{"formula": "monoclinic ZrO2", "case": "Ru_Zr defect, charge 0, spin 1, about C1 symmetry, nucleus: O with 1 Ru at 2.06 Å and 3 Zr at 2.18 to 2.31 Å, 2.06 Å from the atom with the most spin", "xc": "PBEsol on HSE06 geometries", "¹⁷O Fermi contact term [MHz]": -4.16, "A_dip(¹⁷O) (A∥ = A_iso + 2A_dip) [MHz]": 3.55, "nuclear quadrupole coupling constant of ¹⁷O [MHz]": -2.55, "spin-up minus spin-down electron count in the atom's Voronoi cell [electrons]": 0.086}
{"formula": "o-HfO2", "sg": "Pca21, orthorhombic", "case": "(N_O + H_i) complex, charge +1, spin 1/2, on the O site with 3 Hf at a mean 2.10 Å, about C1 symmetry, nucleus: O with 4 Hf at 2.12 to 2.31 Å, 2.56 Å from the atom with the most spin", "xc": "HSE06", "remark": "this charge is never the stable one; the electron may be partly the host's own", "¹⁷O Fermi contact term [MHz]": -8.16, "A_dip(¹⁷O) (A∥ = A_iso + 2A_dip) [MHz]": -5.25, "nuclear quadrupole coupling constant of ¹⁷O [MHz]": -0.97, "EFG asymmetry parameter η": 0.78, "spin-up minus spin-down electron count in the atom's Voronoi cell [electrons]": 0.029, "s-orbital spin population in the atom's PAW sphere [electrons]": 0.001}
{"formula": "alpha-Al2O3", "sg": "R-3c, rhombohedral", "case": "Ni_i defect, charge +3, spin 1/2, about Ci symmetry, nucleus: O with 1 Ni at 1.85 Å and 4 Al at 1.92 to 2.20 Å, 1.85 Å from the atom with the most spin, mean of 2 alike", "xc": "PBEsol on HSE06 geometries", "¹⁷O Fermi contact term [MHz]": -9.83, "A_dip(¹⁷O) (A∥ = A_iso + 2A_dip) [MHz]": -2.94, "nuclear quadrupole coupling constant of ¹⁷O [MHz]": -4.83, "spin-up minus spin-down electron count in the atom's Voronoi cell [electrons]": 0.009}
{"formula": "ordered Hf0.5Zr0.5O2", "sg": "Pc, monoclinic", "case": "Rh_Hf defect, polar orthorhombic phase, Hf and Zr in alternate (001) planes, charge 0, spin 1/2, about C1 symmetry, nucleus: O with 1 Hf at 2.02 Å and 2 Zr at 2.02 to 2.13 Å, 2.81 Å from the atom with the most spin", "xc": "r2SCAN on HSE06 geometries", "remark": "in a test radical the isotropic part was over 25% off the all-electron value", "¹⁷O Fermi contact term [MHz]": -7.57, "A_dip(¹⁷O) (A∥ = A_iso + 2A_dip) [MHz]": -2.82}